CaCu2SiTe4 (#121) was studied in DFT-LDA, where its lowest zone-centre optic mode frequency (negative when imaginary) equals 14.32 cm-1.